{"formula": "the gas-phase reaction PtCpMe3 → PtMe3 + Cp", "xc": "PBE0-D3(BJ)", "shortest Pt-C distance to the leaving group in the reactant geometry [angstrom]": 2.315, "longest Pt-C contact to the leaving ligand before dissociation, in the reactant [angstrom]": 2.320, "overall Wiberg-Mayer bond order between the leaving ligand and the rest of the complex": 0.82, "q_Bader(LG), reactant (LG = leaving group) [e]": -0.19, "vertical electronic dissociation energy (unrelaxed fragments) [kJ mol⁻¹]": 464}
{"formula": "gas-phase reaction Pt(C5Me5)2 → Pt(C5Me5) + C5Me5", "xc": "PBE0-D3(BJ)", "shortest Pt-C distance to the leaving group in the reactant geometry [angstrom]": 2.107, "longest Pt-C contact to the leaving ligand before dissociation, in the reactant [angstrom]": 2.759, "overall Wiberg-Mayer bond order between the leaving ligand and the rest of the complex": 1.09, "q_Bader(LG), reactant (LG = leaving group) [e]": -0.13, "vertical electronic dissociation energy (unrelaxed fragments) [kJ mol⁻¹]": 408}
{"formula": "gas-phase reaction PtCl2(cod) → PtCl2 + cod", "case": "cod: 1,5-cyclooctadiene", "xc": "PBE0-D3(BJ)", "shortest Pt-C distance to the leaving group in the reactant geometry [angstrom]": 2.140, "longest Pt-C contact to the leaving ligand before dissociation, in the reactant [angstrom]": 2.153, "overall Wiberg-Mayer bond order between the leaving ligand and the rest of the complex": 1.71, "q_Bader(LG), reactant (LG = leaving group) [e]": 0.35, "vertical electronic dissociation energy (unrelaxed fragments) [kJ mol⁻¹]": 571}
{"formula": "gas-phase reaction Pt(EtCp)2 → Pt(EtCp) + EtCp", "xc": "PBE0-D3(BJ)", "shortest Pt-C distance to the leaving group in the reactant geometry [angstrom]": 2.100, "longest Pt-C contact to the leaving ligand before dissociation, in the reactant [angstrom]": 2.785, "overall Wiberg-Mayer bond order between the leaving ligand and the rest of the complex": 1.18, "q_Bader(LG), reactant (LG = leaving group) [e]": -0.14, "vertical electronic dissociation energy (unrelaxed fragments) [kJ mol⁻¹]": 407}